Calculated properties

ωB97M-V/C-PCM//B3LYP-D4 predicts that Si–Si bond cleavage in Si(SiH<sub>3</sub>)<sub>2</sub>F-SiH<sub>3</sub> (a cluster model of silicon) via acid hydrolysis with aqueous H<sub>3</sub>O⁺ (3 further explicit waters, etchant at 1 mol/L, a second alternative to the lowest path found, associative path) (remark: this method missed its lab check; probably too high, as the hydronium must stay beside the bond) has a ΔG‡(25 °C, largest rise from reactants or any earlier minimum) of 201.0 kJ mol⁻¹.
HSE06 ΔSCF on r2SCAN+rVV10 geometries gives a surface Y atom (bonded to 5 O, and to N of the adsorbate; 1.3 Å below the adsorbate-free surface's top heavy atom; one of 2 alike) beside the adsorbed product of the step O-H* + Ti(NMe2)4 → O-Ti(NMe2)3* + HNMe2 on hydroxylated cubic bixbyite Y<sub>2</sub>O<sub>3</sub>(111) (3.1 bridging OH/nm²) (coverage 0.52 per nm²) (remark: its lab check passed, but had no case like this; the product may have lower forms; less sure for a transition metal in a compound) a ΔE<sub>B</sub>(Y 3d5/2) relative to the substrate line of 0.14 eV.
transition-state theory on r2SCAN+rVV10 gives the etch step CF4(g) → CF3 (near the surface, with no covalent bond to it) + F (on 1 Cu), with the surface's Cu-Cu and Cu-Cu formed (CF4 breaking its C-F bond) on bare Cu<sub>2</sub>O(111) slab (1.24 nm² cell) (remark: not checked against measurements; the surface is metastable, as it has a lower form) a log10 of the elementary-step rate per free surface site in s⁻¹ from the gas at p = 1 Torr and T = 25 °C of -18.0, a log10 of the elementary-step rate per free surface site in s⁻¹ from the gas at p = 1 Torr and T = 250 °C of -8.3, a log10 of the elementary-step rate per free surface site in s⁻¹ from the gas at p = 1 Torr and T = 600 °C of -2.9, a base-10 logarithm of the first-order rate constant in s⁻¹ for reaction of the adsorbed reactant at 25 °C of -12.3, a base-10 logarithm of the first-order rate constant in s⁻¹ for reaction of the adsorbed reactant at 250 °C of -1.0 and a base-10 logarithm of the first-order rate constant in s⁻¹ for reaction of the adsorbed reactant at 600 °C of 5.0.
HSE06 on r2SCAN geometries gives ZnTe (space group F-43m) doped with Br to 1.1×10²¹ cm⁻³ (6.25% substitution of Te) (periodic array of neutral dopants, at the undoped r2SCAN+rVV10 lattice, no spin-orbit coupling) (remark: not checked against measurements) a shift of the lowest split CBM level upon doping of -0.330 eV, a spectral weight of the lowest level of the split conduction band edge of 87 %, a doping-induced shift of the second-lowest level of the split conduction band edge of 0.570 eV and a spectral weight of the second-lowest CBM-derived level of 8 %.
r2SCAN+rVV10 predicts that a surface O atom (bonded to H and 2 Zr; donating an H bond to O; 0.3 Å below the adsorbate-free surface's top heavy atom) beside intact adsorbed SiMe3(OEt) on hydroxylated monoclinic ZrO<sub>2</sub>(-111) surface (4.5 bridging OH/nm²) (coverage 0.75 per nm²) (remark: a bond of the surface opens) has an O–H bond length of 0.96 Å, a min. O-Zr bond distance of 2.19 Å, a largest bond length d(O–Zr) of 2.36 Å and a H···acceptor distance of the hydrogen bond donated to O of 2.04 Å.
r2SCAN meta-GGA predicts that interstitial F in amorphous In-Ga-Zn-O with an In:Ga:Zn atomic ratio of 1:4:1 (mean over sites) (remark: a learned potential made the glass; not checked against measurements; a lower hop is often missed; one hop doesn't show how mobile it is) has a minimum single-hop activation energy for F migration, q = -1 of 1.10 eV.
HSE06 ΔSCF on r2SCAN+rVV10 geometries gives a Cl atom (bonded to Si; Cl-Si 2.20 Å) of intact adsorbed Si2Cl6 on pristine β-Si<sub>3</sub>N<sub>4</sub>(0001) (coverage 0.67 per nm²) (remark: not checked against measurements; the surface is metastable, as it has a lower form; partly dissociated, with a bond stretched by over 18%; at best metastable, as a reacted form is lower) a ΔBE(Cl 2p3/2) vs. Cl bonded to Si in Si<sub>2</sub>Cl<sub>6</sub>(g) of -2.84 eV.
PBEsol on HSE06 geometries gives a rhodium-on-tin substitution in cassiterite (tin dioxide) (charge 0, spin 1/2, about D2h symmetry) a net unpaired spin on all oxygen atoms combined of 0.42 electrons, a net unpaired spin on all rhodium atoms combined of 0.59 electrons and a net unpaired spin on all tin atoms combined of -0.01 electrons.